DFT results

crystal & theory & remark & DC dielectric constant \\
\hline
Ta$_{0.93}$Lu$_{0.07}$O$_x$ glass & DFT-r2SCAN & a learned potential made the glass & 18.5 \\
amorphous Al57Si36Mg7 oxide & DFT-r2SCAN & a learned potential made the glass & 6.72 \\